DFT results

Crystal & Symmetry & Functional & Result \\
\hline
AgCuSbS$_{4}$ & Imma, No. 74 & DFT-r2SCAN & mean Bader charge (Ag) 0.47 e; mean Bader charge (Cu) 0.75 e; mean Bader charge (Sb) 1.65 e; mean Bader charge (S) -0.72 e \\
PbMn3(BO3)4 & R32 & r2SCAN+U & mean Bader charge (Pb) 1.53 e; mean Bader charge (Mn) 1.96 e; mean Bader charge (B) 2.42 e; mean Bader charge (O) -1.42 e \\
6H-CaAlSi & - & DFT-r2SCAN & mean Bader charge (Ca) 1.36 e; mean Bader charge (Al) 1.19 e; mean Bader charge (Si) -2.55 e \\
Hg$_{2}$CdS$_{3}$ & Cc, No. 9 & r2SCAN+rVV10 & mean Bader charge (Hg) 0.59 e; mean Bader charge (Cd) 0.93 e; mean Bader charge (S) -0.71 e \\